Calculated properties

| formula | symmetry | case | theory | remark | result | experiment |
|---|---|---|---|---|---|---|
| Pd₄AuZn₅ | P4/mmm | (110)-oriented surface, 8.1 Å thick | DFT-PBEsol | - | calculated band-gap energy 0.00 eV | - |
| TiTaAl | P6₃/mmc | (10-10)-oriented surface, 11.8 Å thick | DFT-HSE06 | - | calculated band-gap energy 0.00 eV | - |
| YScIr | P31m | La substituting for Y, site fraction 1/9 | DFT-HSE06 | - | average DOS within approximately ±0.4 eV of the Fermi level 0.800 states/eV per atom | - |
| Y₅Ir₂ | P-1 | Pd substituting for Ir, site fraction 1/8 | DFT-HSE06 | - | substitution energy E_sub 0.34 eV | - |
| Ta₃B₂ | P4/mbm | - | DFT-r2SCAN | - | average DOS within approximately ±0.4 eV of the Fermi level 0.267 states/eV per atom | - |
| CdZn₄Se₄Te | R3m | - | PET-MAD-S 1.6 (machine-learned potential) | - | shear modulus (VRH average) 24.21 GPa; VRH Young's modulus 63.14 GPa; elastic constant C11 88.67 GPa; elastic constant C12 34.83 GPa; elastic constant C13 32.63 GPa; elastic constant C33 106.3 GPa | - |
| Sc3Rh2In3 | P-62m | (10-10) surface, 12.8 Å film | DFT-r2SCAN | doubtful | average DOS within approximately ±0.2 eV of the Fermi level 0.591 states/eV per atom | - |
| Ti₄ZnN₃ | P6₃/mmc | Al substituting for Zn, Al doping level: 25% | DFT-PBEsol | - | average DOS within approximately ±0.4 eV of the Fermi level 0.422 states/eV per atom | - |
| ZrSe₃ (zirconium triselenide) | P2₁/m | Mo substituting for Zr, site fraction 1/12 | SCAN+rVV10 | doubtful: the moment doesn't fit the electron count, so bands are partly filled on this k-mesh | cell spin magnetic moment 0.668 μB; largest local magnetic moment (spin contribution) 0.956 μB | - |
| Ru2IrSi3 | P4/mmm | neutral Ir vacancy, 24-atom cell | DFT (LDA) | - | average DOS within approximately ±0.4 eV of the Fermi level 0.278 states/eV per atom | - |
| CaY2Au2CuIn3 | Amm2 | (110) surface, 7.1 Å film | DFT-r2SCAN | - | surface formation energy 1.15 J m-2 | - |
| Y₈SnSb₃Te₄ | R-3m | neutral Sb vacancy, 32-atom cell, μi = μi(pure element) | DFT-r2SCAN | - | defect formation energy 4.02 eV | - |
| SiC (silicon carbide) | Amm2 | (010)-oriented surface, 6.3 Å thick | r²SCAN+rVV10 | - | vacuum work function 4.56 eV | SiC (phase not stated): work function 3.5 eV (effective Richardson value, thermionic emission) |
| Pd₄Au₃Al | I4/mmm | - | DFT-PBEsol | - | softest optical mode frequency at q = 0 (negative if unstable) 88.72 cm-1 | - |
| Nb₃Cr₅N₄ | P4mm | vanadium substituting for Cr (site 2 of 5), site fraction 1/20 | PBEsol+DMFT | - | maximum PM-phase persistent d-shell moment 2.492 μB; maximum equal-time d-shell moment 2.947 μB | - |
| MoNiP | Pnma | (001)-oriented surface, 10.4 Å thick | DFT-r2SCAN | - | mean NN distance 2.263 Å; z_max − z_min of the slab's atomic positions 8.897 Å; minimum nearest-neighbour distance 2.181 Å | - |
| Na2TiNi2S4 | C2/m | (010) surface, 5.2 Å film | DFT-PBEsol | - | total magnetic moment per atom 0.25 μ_B/atom | - |
| Ag₅Cu₂Al₇ | P-6m2 | Hg substituting for Al (site 4 of 4), Hg doping level: 14.3% | HISS | doubtful: differences from other cells or methods may come from unequal k-meshes, smearings or other settings | average DOS within approximately ±0.4 eV of the Fermi level 0.217 states/eV per atom | - |
| CaWO₄ (calcium tungstate) | C2/c | Mo substituting for W, site fraction 1/4 | evGW0@r²SCAN | - | calculated largest gap near EF 6.246 eV; calculated HOMO-LUMO energy gap ΔEHL 6.246 eV | - |
| CsCu₂Cl₂I | P2₁/m | (100)-oriented surface, 14.1 Å thick | GAM | - | E_vac − E_CBM 2.34 eV | - |
| Ga₄AlSb₅ | I-4m2 | - | DFT-r2SCAN | - | heat of formation -0.24 eV atom⁻¹ | - |
| Pb₅Sn₂Se₇ | C2/m | (001)-oriented surface, 9.5 Å thick | MACE-MPA-0 (machine-learned potential) | - | surface formation energy 0.18 J m-2 | - |
| CaRhBi | Pnma | - | DFT-PBEsol | - | average DOS within approximately ±0.4 eV of the Fermi level 0.600 states/eV per atom | - |
| AuCoO2 | R-3m | (11-20) surface, 12.9 Å film | DFT-r2SCAN | - | surface formation energy 1.36 J m-2 | - |